Calculated properties

When the initial uptake of tetrakis(dimethylamido)hafnium after the inhibitor thiophene (100 Pa; a layer with a one-molecule gap in each cell wherever it stays) on bare Ru(0001) surface relative to amorphous HfO2 with 6.7 OH nm⁻² (p_precursor = 10 Pa) is calculated with transition-state theory on rev-vdW-DF2//r²SCAN+rVV10 (no better than guessing on published processes) (remark: this method missed its lab check on sticking probabilities; first steps on ideal surfaces, not a film's selectivity; one patch of a glass that a learned potential made; this approach missed its lab check on selectivity; uptake on Ru(0001) may be too high), the lg of the substrate-to-substrate uptake rate ratio, Ru(0001) divided by HfO2, T = 150 °C is -0.4, the lg of the substrate-to-substrate uptake rate ratio, Ru(0001) divided by HfO2, T = 250 °C is -2.2 and the lg of the substrate-to-substrate uptake rate ratio, Ru(0001) divided by HfO2, T = 350 °C is -3.4.